DFT results

compound  symmetry  theory  remark  result
CaAg2Si2  I4/mmm, No. 139  DFT (PBE)  -  formation energy -0.30 eV/atom
Hg3In4  I-43d, No. 220  a learned potential, quasi-harmonic to first order, on a structure that the potential relaxed and DFT didn't  -  mean linear thermal expansion at 300 K by a learned potential 28.5 10⁻⁶/K; mean Grüneisen parameter at 300 K by a learned potential 2.28; thermal pressure coefficient at 300 K by a learned potential 3.75 MPa/K; thermal expansion along a at 300 K by a learned potential 28.5 10⁻⁶/K; thermal expansion along b at 300 K by a learned potential 28.5 10⁻⁶/K; thermal expansion along c at 300 K by a learned potential 28.5 10⁻⁶/K
CaSnF6  R-3, No. 148  DFT (r2SCAN)  -  volume 17.1 Å³/atom
YOs3B2  P6/mmm, No. 191  DFT (PBEsol)  -  bulk modulus 277 GPa
RbBa3Bi4O12  R-3c, No. 167  DFT (r2SCAN)  -  volume 16.2 Å³/atom
Cs6S3Br7  P2, No. 3  r²SCAN+rVV10 with independent particles and HSE06's gap, where absorption reaches 1 per μm  by direct transitions alone, 0.12 eV above the indirect gap  photon energy at which absorption reaches 1 per μm 3.29 eV
InSnSeBr  Pmn21, No. 31  DFT (r2SCAN)  -  density-of-states mass of the electrons 0.38 mₑ; electron mass in the lightest direction 0.14 mₑ; electron mass in the heaviest direction 0.45 mₑ; electrons' distance to the next band at their edge 0.99 eV; density-of-states mass of the holes 1.01 mₑ; hole mass in the lightest direction 0.23 mₑ
B4As2Cl4  Fdd2  r²SCAN+rVV10  -  net magnetic moment 0.00 μB/atom
HgZnGeSe4  I-4, No. 82  r²SCAN+rVV10, averaged at 300 K  -  mean hole mass 0.61 mₑ
LiMgF3  Pna21, No. 33  DFT (r2SCAN)  -  volume 9.7 Å³/atom
lanthanum nickel dicarbide (LaNiC2)  Amm2, No. 38  r²SCAN+rVV10  -  net magnetic moment 0.00 μB/atom
Na2BaPb  F-43m, No. 216  BEEF-vdW  -  volume 36.3 Å³/atom